Within PBEsol ΔSCF on r2SCAN+rVV10 geometries, a C atom (in a molecule with no bond to the surface; bonded to 3 H and C) of intact adsorbed EtCOOH on a-SiO2 with OH coverage of 4.1 nm⁻² (surface coverage 0.69 nm⁻²) (remark: its lab check passed, but had no case like this; one small patch, and a learned potential made the glass; the surface is metastable, as it has a lower form) is found to have a BE(C 1s) relative to E_vac of the surface prior to adsorption (single-line experimental calibration) of 289.92 eV.
A C atom (bonded to 2 O and C, and to Ru of the surface) of intact adsorbed CF3COOH on clean (0001) surface of ruthenium (surface coverage 0.99 nm⁻²) was studied in RPBE ΔSCF on r2SCAN+rVV10 geometries (remark: its lab check passed, but had no case like this), where its E_B(C 1s) (E_F = 0, calibrated to one experimental line) equals 286.23 eV.